Computed values

When ordered Nb2Te2.5S0.5 [Cm] is calculated with SCAN+rVV10 (remark: doubtful: it includes the strain energy of another functional's geometry), the energy of mixing from Nb2Te3 and Nb2S3 in the C2/m structure is 35.09 meV/atom.